harmonic transition-state theory on r²SCAN+rVV10//rev-vdW-DF2 gives the reaction Mo(C6H6)2* → Mo(cyclo[CCHCHCHCHCH])(C6H6)* + H* on Mo(110) precovered with 1.1 C6H6 per nm² (1.75 nm² cell) (remark: the same calculation in rev-vdW-DF2 missed its lab check on clean surfaces' barriers; any barrier to entering the layer is left out; may be too fast, as any rise to the separated fragments isn't counted) a log10 of the reactive sticking probability at 300 °C, assuming no blocking by the layer of 0.0.